Computed values

| Formula | Case | Functional | ¹⁴N NQCC [MHz] | Voronoi spin population of the atom [electrons] |
|---|---|---|---|---|
| 2H-aluminium nitride | lithium-vacancy pair (Li_Al–V_N), charge 0, spin 1/2, about Cs symmetry, nucleus: N with 4 Al at 1.85 to 1.91 Å, 1.85 Å from the atom with the most spin, mean of 2 alike, the higher in isotropic coupling's size of 2 such | r2SCAN on HSE06 geometries | 0.34 | 0.032 |